{"compound": "HfRhAs", "space_group": "Pnma", "method": "DFT-r2SCAN", "formation energy [eV/atom]": -1.1}
{"compound": "La4PTe2Se", "space_group": "P2/m", "method": "r²SCAN+rVV10", "permittivity at 633 nm (ε1)": 2.6, "permittivity at 633 nm (ε2)": 2.0}
{"compound": "RbSnBrCl2", "space_group": "P2_1/m", "method": "r²SCAN+rVV10", "computed least direct gap with spin-orbit coupling [eV]": 3.09}
{"compound": "Ac2Fe2Ge2C", "space_group": "C2/m", "method": "DFT-r2SCAN", "mean Bader basin volume (Ac) [Å³]": 25.4, "mean Bader basin volume (Fe) [Å³]": 14.3, "mean Bader basin volume (Ge) [Å³]": 25.8, "mean Bader basin volume (C) [Å³]": 14.8}
{"compound": "Tm2OS2", "space_group": "P2_1/c", "method": "DFT-r2SCAN", "electron effective mass [m_e]": 2.40}
{"compound": "La2ZnGa7", "space_group": "P-4m2", "method": "DFT-r2SCAN", "quadrupole coupling size (Zn) [MHz]": 12.9, "highest NQR line (Zn) [MHz]": 3.88}
{"compound": "CsAg5F8", "space_group": "C2/m", "method": "DFT-r2SCAN", "electrons per atom (filled shells, Cs 5p)": 6.0, "band centre from the Fermi level (filled shells, Cs 5p) [eV]": -7.06, "electrons per atom (filled shells, Ag 4d)": 9.7, "band centre from the Fermi level (filled shells, Ag 4d) [eV]": -1.98, "electrons per atom (filled shells, F 2p)": 5.7, "band centre from the Fermi level (filled shells, F 2p) [eV]": -3.87}
{"compound": "Fr3AmSb2O6", "space_group": "P-3m1", "method": "DFT-r2SCAN", "nearest neighbours (Sb–O) [Å]": 1.95, "nearest neighbours (Am–O) [Å]": 2.38, "nearest neighbours (Fr–O) [Å]": 3.21}
{"compound": "CdAlBiTe", "space_group": "R3m", "method": "DFT-HSE06", "computed band gap [eV]": 0.7}
{"compound": "MgZnPdF6", "space_group": "P-31c", "method": "DFT-r2SCAN", "energy above hull [meV/atom]": 30, "cohesive energy [eV/atom]": 3.98, "density [g/cm³]": 4.77}
{"compound": "YPd15In4", "space_group": "P4/mmm", "method": "DFT-r2SCAN", "nearest neighbours (Pd–In) [Å]": 2.81, "nearest neighbours (Pd–Pd) [Å]": 2.81, "nearest neighbours (Y–Pd) [Å]": 2.84}
{"compound": "Pb2VOF6", "space_group": "C2/c", "method": "r²SCAN+U", "electron effective mass [m_e]": 8.20}
{"compound": "C16H17NO5", "space_group": "P-1", "method": "r²SCAN+rVV10", "electrons per atom (filled shells, C 2p)": 2.7, "band centre from the valence band top (filled shells, C 2p) [eV]": -5.08, "electrons per atom (filled shells, H 1s)": 0.6, "band centre from the valence band top (filled shells, H 1s) [eV]": -6.15, "electrons per atom (filled shells, O 2p)": 4.6, "band centre from the valence band top (filled shells, O 2p) [eV]": -3.91}
{"compound": "Cu5Au2Ga2", "space_group": "P-1", "method": "DFT-r2SCAN", "states at the Fermi level per eV per atom of its element (Cu 3d)": 0.079, "states at the Fermi level per eV per atom of its element (Au 5d)": 0.078, "states at the Fermi level per eV per atom of its element (Ga 4s)": 0.072, "states at the Fermi level per eV per atom of its element (Ga 4p)": 0.40}
{"compound": "RbHgCdBr5", "space_group": "C2/c", "method": "r²SCAN+rVV10", "field gradient Vzz (Rb) [×10²¹ V/m²]": 3.19, "field gradient's asymmetry (Rb)": 0.65, "quadrupole coupling size (Rb) [MHz]": 10.3, "highest NQR line (Rb) [MHz]": 5.50, "field gradient Vzz (Cd) [×10²¹ V/m²]": -6.47, "field gradient's asymmetry (Cd)": 0.63}
{"compound": "Mg2TiO4", "space_group": "P4_122", "method": "DFT-r2SCAN", "electrons per atom (filled shells, Ti 3d)": 1.9, "band centre from the valence band top (filled shells, Ti 3d) [eV]": -2.76, "electrons per atom (filled shells, O 2p)": 5.2, "band centre from the valence band top (filled shells, O 2p) [eV]": -1.78}
{"compound": "Y2Sc2Si2N", "space_group": "I4/mmm", "method": "DFT-r2SCAN", "electrons per atom (filled shells, N 2p)": 4.2, "band centre from the Fermi level (filled shells, N 2p) [eV]": -4.36}
{"compound": "CaPd3Ge2", "space_group": "P6/mmm", "method": "DFT-r2SCAN", "formation energy [eV/atom]": -0.7}
{"compound": "HfNbSi2P2", "space_group": "P4mm", "method": "DFT-r2SCAN", "wavelength (dip in reflectance) [nm]": 720, "reflectance (dip in reflectance) [%]": 42}
{"compound": "Mg2Rh5GaP2", "space_group": "P4/mbm", "method": "DFT-r2SCAN", "states at the Fermi level [per eV per atom]": 0.30}
{"compound": "BaCaGe4", "space_group": "Immm", "method": "DFT-r2SCAN", "states at the Fermi level per eV per atom of its element (Ba 5d)": 0.45, "states at the Fermi level per eV per atom of its element (Ca 3d)": 0.22, "states at the Fermi level per eV per atom of its element (Ge 4s)": 0.071, "states at the Fermi level per eV per atom of its element (Ge 4p)": 0.30}
{"compound": "NH4OCN", "space_group": "P4/nmm", "method": "r²SCAN+rVV10", "formation energy [eV/atom]": -0.5, "experiment": "formation enthalpy = -74.7 kcal/mol (cyanate, single crystal)"}
{"compound": "U2Pt2Sn", "space_group": "P42/mnm", "method": "DFT-r2SCAN", "mean Bader charge (U) [e]": 1.60, "mean Bader charge (Pt) [e]": -1.45, "mean Bader charge (Sn) [e]": -0.29}
{"compound": "SrAg2Zn4", "space_group": "I4/mmm", "method": "DFT-r2SCAN", "states at the Fermi level [per eV per atom]": 0.30}